Computed values

SrZn2O3 in No. 31 | r2SCANh | calculated band gap Eg: 2.95 eV
SrPdPtAs2(101) in No. 14 | r2SCAN+rVV10 | vacuum work function: 4.05 eV